| crystal | case | functional | remark | nuclear quadrupole coupling constant C_Q of ¹⁷O [MHz] |
|---|---|---|---|---|
| reduced-density amorphous InGaZnO4 (ρ = 4.75 g cm⁻³) | O atom (bonded to 2 Ga and 1 Zn; 2.88 Å from the defect) at interstitial H (charge -1; as a hydroxyl; nearest metals Zn at 2.6 Å, Zn at 2.6 Å, In at 2.7 Å, Ga at 2.8 Å and Ga at 3.1 Å) | HSE06 on r2SCAN geometries | such values missed their lab check; a learned potential made the glass; metals trap two of the electrons, and in HSE06 such forms are almost never as stable as charge +1 | -4.89 |